Simulation summary

AlCrO3 [#148] by DFT (r2SCAN) -> heat of formation -2.85 eV/atom
In5N4 [#166] by r2SCAN+rVV10 -> heat of formation -0.04 eV/atom
KNaAg2Zn2Si2O8 [#1] by DFT (r2SCAN) -> heat of formation -1.96 eV/atom
SrIn2Se4 [#166] by HSE06+D3 -> heat of formation -1.05 eV/atom
Ba2CaPoO6 [#225], spin polarisation off by r2SCANh -> heat of formation -2.37 eV/atom
Ti3Au2C2 [#186] by DFT (r2SCAN) -> heat of formation -0.76 eV/atom
Li3ScAl2C3 [#44] by DFT (r2SCAN) -> heat of formation -0.20 eV/atom
V5Cr2Hg2 [#139] by DFT (r2SCAN) -> heat of formation 0.12 eV/atom